Simulation summary

Calculations on the initial uptake of dichlorobis(cyclopentadienyl)hafnium after the inhibitor aniline (100 Pa; a layer with a one-molecule gap in each cell wherever it stays) on clean W(110) compared with amorphous SiO<sub>2</sub> with an OH density of 4.1 nm⁻² (precursor at 10 Pa) with transition-state theory on r2SCAN+rVV10 (no better than guessing on published processes) (remark: this method missed its lab check on sticking probabilities; first steps on ideal surfaces, not a film's selectivity; one patch of a glass that a learned potential made; the reference surface relaxed to a lower form; the slab has a lower form; this approach missed its lab check on selectivity; uptake on SiO2 may be too low; uptake on W(110) may be too high) yield a lg of the substrate-to-substrate uptake rate ratio, W(110) divided by SiO<sub>2</sub>, T = 250 °C of 3.0.